Within PBEsol, ordered InSe₀.₂₅S₀.₇₅ in Pm3̄m, No. 221 is found to have a DOS within ~0.4 eV of E_F of 0.442 states/eV per atom, a G_H of 15.01 GPa, a Young's modulus E in the Hill approximation of 41.76 GPa, a ν_VRH of 0.391, a speed of sound (longitudinal, polycrystalline) of 3.796 km s⁻¹ and a shear sound speed (polycrystalline) of 1.603 km s⁻¹.
Within HSE06@PBE, the (11-20) surface of CuPt-ordered GaAlAs2 in R3m (8.0 Å film) is found to have a calculated band gap E_g of 1.67 eV.
Within r²SCAN+D3(BJ)-ATM, Al2 Ga1 Li3 O6 in C2/m, No. 12 is found to have a CBM effective mass of 0.54 mₑ.
The (010) facet of Cl3 Li2 N3 Na1 Sc3 in Cm, No. 8 (slab thickness = 10.0 Å) was studied in PBEsol, where its electron affinity equals 2.18 eV.